DFT results

LaRh2Pt (R-3m, no. 166) | DFT (r2SCAN) | formation energy: -0.75 eV per atom
Sc2Te3 (Immm, no. 71) | r²SCAN+rVV10 | formation energy: -1.41 eV per atom
Na2GaVF8 (Cmmm, no. 65) | r²SCAN+U | formation energy: -3.06 eV per atom
Li2SrNpF8 (C2, no. 5) | r²SCAN+U | formation energy: -3.79 eV per atom
Mn2NiCuSb2 (R3m, no. 160) | DFT (r2SCAN) | formation energy: -0.27 eV per atom
Y4Ru3Ag (P4/mmm, no. 123) | DFT (r2SCAN) | formation energy: -0.35 eV per atom
BaV10S16 (P-1, no. 2) | DFT (r2SCAN) | formation energy: -1.33 eV per atom
HgUI6 (P-1, no. 2) | r²SCAN+rVV10 | formation energy: -0.75 eV per atom